Compound, System, Method, Remark, Result
4H-SiC, "boron dopant on a carbon site (B_C), 4H polytype, charge 0, spin 1/2, on the quasi-cubic site of C, about C1 symmetry, nucleus: C with 4 Si at 1.87 to 1.89 Å, 3.07 Å from the atom with the most spin", DD-PBE0 on HSE06 geometries, -, carbon-13 contact hyperfine coupling 2.61 MHz; ¹³C anisotropic hyperfine parameter b (A∥ = a + 2b) 2.80 MHz; net spin within the atom's Voronoi cell 0.025 electrons
cubic diamond (C), "divacancy (v_C–v_C), charge 0, spin 1, about C2 symmetry, nucleus: C with 4 C at 1.54 to 1.55 Å, 4.44 Å from the atom with the most spin, mean of 2 alike", r²SCAN on HSE06 geometries, the ground state is unsure; may be spin-contaminated; in a test radical the isotropic part was over 25% off the all-electron value, carbon-13 contact hyperfine coupling 14.3 MHz; ¹³C anisotropic hyperfine parameter b (A∥ = a + 2b) 1.97 MHz